According to DFT-r2SCAN, Li3Ti2VO6 (space group C2/m) has a largest spin moment on one atom of 2.260 μB. According to DFT-HSE06, Ba2TiMnO6 (space group Fm-3m) (remark: not the ground state) has a largest spin moment on one atom of 2.903 μB. At the DFT-PBE level, tau-boride Ni21B6Sb2 shows a largest spin moment on one atom of 0.010 μB. According to DFT-PBE, Y2Co2In (space group P4/mbm) has a largest spin moment on one atom of 0.630 μB. According to vdW-DF, Li2MnO2 (space group P-3m1) has a largest spin moment on one atom of 4.556 μB. According to DFT-PBEsol, ScBiMn2O6 (space group R3) (+1.2% uniaxial strain along [0001]) has a largest spin moment on one atom of 3.974 μB, an energy relative to the unstrained cell of 0.511 meV/atom and a uniaxial stress, positive in tension of 1.462 GPa. According to DFT-PBE, BaIrO3 (space group Pm-3m) (remark: doubtful) has a largest spin moment on one atom of 0.489 μB. According to SCAN, Na6MnTe4 (space group P6_3mc) (spins ferromagnetic) has a largest spin moment on one atom of 4.192 μB.